Simulation summary

[transition-state theory on rev-vdW-DF2//r2SCAN+rVV10] amorphous SiO2 with 4.1 OH per 100 Å² of surface, reaction O-H* + Hf(NMe2)4 → O-Hf(NMe2)3* + HNMe2 (Hf(NMe2)4 = tetrakis(dimethylamido)hafnium) at a full inhibitor layer of butyltrihydroxysilane (bound by Si(nBu)(OH)3 + H* → SiC4H11O2* + H2O; 2.8 per nm²), less one molecule per cell,, 1.45 nm² supercell, gas pressure 10 Pa (remark: not checked against measurements; one patch of a glass that a learned potential made; the slab has a lower form; with estimated vibrations): Arrhenius activation energy of desorption of the gaseous product (250 °C) = 0.53 eV, log10 of the rate constant of desorption of the gaseous product in s⁻¹ (250 °C) = 11.7
[transition-state theory on r2SCAN+rVV10] a-Si3N4 (F: 4.3 nm⁻², NH: 4.3 nm⁻²), reaction Ru(tmm)(CO)3 → Ru(tmm)(CO)2* + CO (Ru(tmm)(CO)3 = tricarbonyl(trimethylenemethane)ruthenium), 1.16 nm² supercell, gas pressure 10 Pa (remark: not checked against measurements; its edge-sharing tetrahedra may be unusually reactive; one patch of a glass that a learned potential made; the slab has a lower form; with estimated vibrations): Arrhenius activation energy of desorption of the gaseous product (250 °C) = 0.13 eV, log10 of the prefactor of desorption of the gaseous product in s⁻¹ (250 °C) = 13.3, log10 of the rate constant of desorption of the gaseous product in s⁻¹ (250 °C) = 12.1